* IrPt₆Ag₃ (space group P3m1): MACE-MPA-0 (machine-learned potential) (remark: without LO-TO splitting) top zone-centre optical mode 156 1/cm
* Zr₂Rh₄CoNi (space group Cmmm): MACE-MPA-0 (machine-learned potential) (remark: without LO-TO splitting) top zone-centre optical mode 209 1/cm
* ordered LiGaSe₁.₅Te₀.₅ (space group C2): PBEsol+D3(BJ) (remark: without LO-TO splitting) top zone-centre optical mode 387 1/cm
* NaBaZrNbO6 (space group F-43m): DFT-PBEsol (remark: without LO-TO splitting) top zone-centre optical mode 857 1/cm
* ordered Cd₀.₆Mg₀.₄S₀.₂Te₀.₈ (space group Cm): DFT-PBEsol (remark: without LO-TO splitting) top zone-centre optical mode 328 1/cm
* V₆SnSb (space group Pm3̄): HISS (remark: without LO-TO splitting) top zone-centre optical mode 287 1/cm
* Ti₃Mo₂Al (space group P4/mmm): DFT-HSE06 (remark: without LO-TO splitting) top zone-centre optical mode 326 1/cm
* C₈H₄As₂ (space group P2₁/c), at 4 GPa: HSE06+D3 (remark: without LO-TO splitting) top zone-centre optical mode 3220 1/cm
* Hf₂WRu₃Si₃ (space group Amm2): PET-OMat-S (machine-learned potential) (remark: without LO-TO splitting) top zone-centre optical mode 415 1/cm
* Ni₃Cu₂Ga (space group Cmmm): MACE-MPA-0 (machine-learned potential) (remark: without LO-TO splitting) top zone-centre optical mode 246 1/cm
* Cr₃Fe₃Ge₂ (space group R32): PET-OMat-S (machine-learned potential) (remark: without LO-TO splitting) top zone-centre optical mode 290 1/cm
* Sc₃Ti₃Rh₄In₆ (space group Amm2): MACE-MPA-0 (machine-learned potential) (remark: without LO-TO splitting) top zone-centre optical mode 232 1/cm
* ordered CuAl₀.₅In₀.₅O₂ (space group R3̄m): CAM-B3LYP (remark: without LO-TO splitting) top zone-centre optical mode 812 1/cm
* NiPd₂Co (space group I4/mmm): PET-OMat-S (machine-learned potential) (remark: without LO-TO splitting) top zone-centre optical mode 227 1/cm
* C6H3I3 (space group P212121), at 3 GPa: HSE06+D3 (remark: without LO-TO splitting) top zone-centre optical mode 3214 1/cm
* Hg2PoTe (space group P4/mmm): DFT-PBEsol (remark: without LO-TO splitting) top zone-centre optical mode 115 1/cm
* B4N3P (space group Amm2): GFN1-xTB (tight binding) (remark: without LO-TO splitting) top zone-centre optical mode 1066 1/cm
* Ba5Bi2OSe (space group P4/mmm): SevenNet-0+D3(BJ) (machine-learned potential) (remark: without LO-TO splitting) top zone-centre optical mode 253 1/cm
* Zr8FeCoZn2 (space group I4/mmm): DFT-r2SCAN (remark: without LO-TO splitting) top zone-centre optical mode 228 1/cm
* C₂₀H₁₀Br₈O₄ (space group P1̄): SevenNet-l3i5+D3(BJ) (machine-learned potential) (remark: doubtful: it relaxed to a cell whose proportions differ from the given one's by over 8%; without LO-TO splitting) top zone-centre optical mode 3203 1/cm
* Fe₂Co₂Si (space group R3̄m): DFT (LDA) (remark: without LO-TO splitting) top zone-centre optical mode 373 1/cm
* MnAgTl₂Te₄ (space group I4̄2m): PET-OMat-S (machine-learned potential) (remark: without LO-TO splitting) top zone-centre optical mode 191 1/cm
* TiTa₂W₈ (space group C2/m): DFT-PBEsol (remark: without LO-TO splitting) top zone-centre optical mode 298 1/cm
* LaLi₂BiS₄ (space group P2/m): MACE-MPA-0 (machine-learned potential) (remark: without LO-TO splitting) top zone-centre optical mode 270 1/cm